First-principles data

| compound | space group | theory | computed band gap [eV] |
|---|---|---|---|
| BiSrSbO₆ | P312 | DFT (r2SCAN) | 2.28 |
| LiCaB9 | C2/m | hybrid DFT (HSE06) | 0.53 |
| Sc₂Sr₄O₆Te | I4/mmm | hybrid DFT (HSE06) | 3.05 |
| SrSiO2(OH)2 | Cc | DFT (r2SCAN) | 5.88 |
| yttrium bismuth nitride (Y₃BiN₂) | I4/mmm | hybrid DFT (HSE06) | 0.00 |
| mercury hafnium bromide (Hg₂HfBr₆) | P1̄ | hybrid DFT (HSE06) | 3.09 |
| indium tantalum sulfide (In₂Ta₃S₆) | R32 | r2SCAN+rVV10 | 0.00 |
| SrCu2O4 | Cmmm | hybrid DFT (HSE06) | 2.49 |